With EV93, we obtain for a (100) film of Sr2ZnPAs (about 14 Å thick (on the ordered crystal's own axes), with Bi for the outermost P) a work function Φ of 2.80 eV. Calculations on the (110) surface of Ir2Ni (space group Immm) (13.0 Å film) with HSE yield a work function Φ of 5.37 eV. With GGA-PBEsol, we obtain for the (100) facet of Ni3Fe (space group P4/nmm, tetragonal) (film thickness 3.7 Å) a work function Φ of 4.49 eV. With r²SCAN+D3(BJ), we obtain for an atomically thin sheet of Zr2VSe6 (space group R-3, rhombohedral) (1L) a work function Φ of 5.86 eV. With r²SCAN, we obtain for the (100) surface of CaPt2GaSi (space group P4/nmm) (8.3 Å film) a work function Φ of 3.95 eV. Calculations on the (10-10) facet of CaPtGe (space group P-62m, hexagonal) (film thickness 18.2 Å) with r²SCAN yield a work function Φ of 2.82 eV. Calculations on a film, in (10-10) orientation, of Y2RhGa3 (film thickness ~14 Å, plane indexed on the ordered lattice, Pb replacing the outermost Ga atoms) with HSEsol yield a work function Φ of 3.27 eV. With r²SCAN, we obtain for a film, in (110) orientation, of MgScAu2 (approx. thickness 9 Å, Cu instead of the outermost Au) a work function Φ of 3.54 eV.